{"formula": "bixbyite indium oxide", "sg": "Ia-3", "case": "Re replacing In (Re_In), net charge +4, at the In lattice position having 6 O atoms 2.13 to 2.23 Å away", "xc": "DFT (r2SCAN)", "remark": "such values missed their lab check", "oxygen 1s initial-state chemical shift in binding energy, referenced to the perfect lattice and averaged over the 2 atoms in the lower-valued of 2 distinct sets lying 1.8 Å from the centre of the defect [eV]": 3.10, "mean O 1s BE shift vs. defect-free bulk in the initial-state approximation (2 atoms 1.8 Å from the defect centre, higher-valued of 2 groups at this distance) [eV]": 3.20, "average change in oxygen 1s binding energy from its perfect-crystal value for 2 atoms 2.1 Å from the defect center (initial-state approximation) [eV]": 2.14, "average change in oxygen 1s binding energy from its perfect-crystal value for 2 atoms 3.8 Å from the defect center (initial-state approximation) [eV]": 1.48}
{"formula": "F-43m InAs host with calcium incorporated at 3.12% of the indium lattice positions (5.6×10²⁰ cm⁻³)", "case": "neutral dopants in a periodic supercell, lattice constants fixed at the undoped r2SCAN+rVV10 values, without SOC", "xc": "LAK on r²SCAN geometries", "remark": "not checked against measurements", "valence band maximum minus Fermi energy for the pristine crystal with an equal number of holes in the rigid-band picture [eV]": 0.176, "rigid-band DOS at EF of the host at the same p-type carrier concentration [per eV per cm³]": 4.9e+21}
{"formula": "H_i point defect near the interface of a-HfO2 on a-Al2O3", "case": "host a-HfO2, depth from interface 1: 2.7 Å, bonded neighbors: 1 O at q = +1, 2 Hf at q = -1", "xc": "TASK", "remark": "one site in one model; includes a wider rearrangement of the stack; its depth differs with its charge; the same calculation in HSE06 missed its lab check", "+1/-1 CTL referenced to the VBM of amorphous HfO2 [eV]": 2.96}
{"formula": "α-cristobalite SiO2(101) slab with a surface concentration of 4.9 F atoms per nm²", "case": "ligand transfer F* + Sn(CH3)4 → CH3* + SnF(CH3)3, which hands CH3 to a top Si atom (originally bonded to 3 O and 1 F), A = 1.63 nm² per surface cell", "xc": "rev-vdW-DF2//r²SCAN+rVV10", "remark": "not checked against measurements", "adsorption energy before reaction (negative if bound) [eV]": -0.33, "overall reaction energy, separated reactants to separated products [eV]": 0.17, "ΔE_rxn (separated reactants → adsorbed products, before desorption) [eV]": -0.27, "energy to desorb the gaseous product [eV]": 0.44}
{"formula": "alpha-gallium nitride", "case": "defect pair of Ge replacing Ga and Mn replacing Ga (Ge_Ga–Mn_Ga), charge 0, spin 5/2, about C1 symmetry, nucleus: Ga with 4 N at 1.91 to 1.96 Å, 3.17 Å from the atom with the most spin", "xc": "hybrid DFT (HSE06)", "remark": "the isotropic part lacks core polarization", "principal value of A(⁶⁹Ga) closest to zero [MHz]": 7.66, "⁶⁹Ga A-tensor eigenvalue of intermediate magnitude [MHz]": 8.43, "⁶⁹Ga A-tensor eigenvalue of largest magnitude [MHz]": 9.86}
{"formula": "monoclinic HfO2", "sg": "P21/c", "case": "Sn on Hf's site next to interstitial H, net spin 1 μB at charge 0 and 0 μB at charge -1, in a metastable form at charge 0", "xc": "DD-r²SCAN", "remark": "one charge is never the lowest (negative U); it has rearranged away from the named sites; one vibration describes it poorly; the host also self-traps holes; such values missed their lab check", "PL band width W(0 K) for hole capture by the -1 state [eV]": 0.57}
{"formula": "initially bare Ru(10-10), after adsorbing 17.4 S per nm²", "case": "0.92 nm² cell", "xc": "rev-vdW-DF2//r²SCAN+rVV10", "remark": "a rebuilt layer, which a real surface needn't reach; r2SCAN+rVV10 missed its lab check on level shifts; r2SCAN+rVV10's magnetism here may be an artefact", "Φ [eV]": 5.29, "Δφ vs. the unmodified surface [eV]": 0.28}
{"formula": "HfZrO4", "sg": "Pc", "case": "Y on Zr's site next to a vacancy of O, on the O site with 1 Hf + 2 Zr neighbours at a mean 2.11 Å, net spin 1 μB at charge 0 and 0 μB at charge -1, in a metastable form at charge -1", "xc": "DD-r²SCAN", "remark": "the pair isn't bound at some charges; such values missed their lab check", "Franck–Condon shift dFC in charge state 0, from the geometry of charge state -1 [eV]": 0.93, "S (q = 0, from the q = -1 geometry)": 24, "effective mode energy in charge state 0, one-dimensional 0/-1 configuration coordinate [meV]": 32, "Franck–Condon shift dFC in charge state -1, from the geometry of charge state 0 [eV]": 0.88, "S (q = -1, from the q = 0 geometry)": 23, "effective mode energy in charge state -1, one-dimensional 0/-1 configuration coordinate [meV]": 31}